With r2SCAN, we obtain for Ag6BrF7 (space group R3) an electron density-of-states effective mass of 13 m0, a N_c at 300 K of 1.1e+21 cm⁻³, an energy distance from the lowest conduction band to the next of 1.53 eV, a hole effective mass m_p* of 2.1 m0, a hole density-of-states effective mass of 7.9 m0 and a N_v at 300 K of 5.6e+20 cm⁻³.

Calculations on C4H5IN4O2 (space group P-1) with r²SCAN+rVV10 yield an electron density-of-states effective mass of 5.4 m0, a N_c at 300 K of 3.1e+20 cm⁻³, an energy distance from the lowest conduction band to the next of 0.12 eV, a hole effective mass m_p* of 4.4 m0, a hole density-of-states effective mass of 7.1 m0 and a N_v at 300 K of 4.8e+20 cm⁻³.

Calculations on RbEuCl3 (space group R3c) with r²SCAN+rVV10 yield an electron density-of-states effective mass of 0.29 m0, a N_c at 300 K of 3.8e+18 cm⁻³, a CB1–CB2 separation within the CBM spin channel of 0.65 eV, an absolute energy difference between the majority- and minority-spin conduction band edges of 0.16 eV, a hole effective mass m_p* of 32 m0 and a hole density-of-states effective mass of 18 m0.

With r2SCAN, we obtain for K2MoO3(SeO3) (space group P2_1/c) an electron density-of-states effective mass of 15 m0, a N_c at 300 K of 1.4e+21 cm⁻³, an energy distance from the lowest conduction band to the next of 0.00 eV, a hole effective mass m_p* of 8.0 m0, a hole density-of-states effective mass of 7.0 m0 and a N_v at 300 K of 4.6e+20 cm⁻³.

Calculations on Na3Mg2NpO6 (space group C2/m) with r2SCAN yield an electron density-of-states effective mass of 5.6 m0, a N_c at 300 K of 3.4e+20 cm⁻³, a CB1–CB2 separation within the CBM spin channel of 0.04 eV, an absolute energy difference between the majority- and minority-spin conduction band edges of 0.51 eV, a hole effective mass m_p* of 29 m0 and a hole density-of-states effective mass of 12 m0.

With r2SCAN, we obtain for Li3SmY2S6 (space group C2/m) an electron density-of-states effective mass of 1.2 m0, a N_c at 300 K of 3.4e+19 cm⁻³, an energy distance from the lowest conduction band to the next of 0.59 eV, a hole effective mass m_p* of 0.97 m0, a hole density-of-states effective mass of 2.6 m0 and a N_v at 300 K of 1.1e+20 cm⁻³.

With r²SCAN+U+rVV10, we obtain for K2VBr4 (space group Cmmm) an electron density-of-states effective mass of 2.4 m0, a N_c at 300 K of 9.5e+19 cm⁻³, a CB1–CB2 separation within the CBM spin channel of 0.17 eV, an absolute energy difference between the majority- and minority-spin conduction band edges of 0.47 eV, a hole effective mass m_p* of 6.2 m0 and a hole density-of-states effective mass of 3.3 m0.

With r2SCAN, we obtain for perovskite holmium scandate an electron density-of-states effective mass of 4.5 m0, a N_c at 300 K of 2.4e+20 cm⁻³, an energy distance from the lowest conduction band to the next of 0.00 eV, a hole effective mass m_p* of 1.5 m0, a hole density-of-states effective mass of 2.0 m0 and a N_v at 300 K of 7.2e+19 cm⁻³.

With r²SCAN+U, we obtain for Mn(SO2)2(AsF6)2 (space group Fdd2) an electron density-of-states effective mass of 20 m0, a N_c at 300 K of 2.2e+21 cm⁻³, a CB1–CB2 separation within the CBM spin channel of 0.00 eV, a hole density-of-states effective mass of 19 m0, a N_v at 300 K of 2.1e+21 cm⁻³ and an energy separation to the next valence band of the same spin of 0.28 eV.

Calculations on RbCo2F6 (space group C2/m) with r²SCAN+U yield an electron density-of-states effective mass of 11 m0, a N_c at 300 K of 9.7e+20 cm⁻³, a CB1–CB2 separation within the CBM spin channel of 0.01 eV, a hole effective mass m_p* of 8.1 m0, a hole density-of-states effective mass of 12 m0 and a N_v at 300 K of 1e+21 cm⁻³.

Calculations on BaEr4Si5O17 (space group P2_1/m) with r2SCAN yield an electron density-of-states effective mass of 0.47 m0, a N_c at 300 K of 8.1e+18 cm⁻³, an energy distance from the lowest conduction band to the next of 0.25 eV, a hole effective mass m_p* of 15 m0, a hole density-of-states effective mass of 13 m0 and a N_v at 300 K of 1.2e+21 cm⁻³.

Calculations on K2ZnNp3O12 (space group C2/m) with r2SCAN yield an electron density-of-states effective mass of 27 m0, a N_c at 300 K of 3.6e+21 cm⁻³, a CB1–CB2 separation within the CBM spin channel of 0.00 eV, an absolute energy difference between the majority- and minority-spin conduction band edges of 0.01 eV, a hole density-of-states effective mass of 22 m0 and a N_v at 300 K of 2.5e+21 cm⁻³.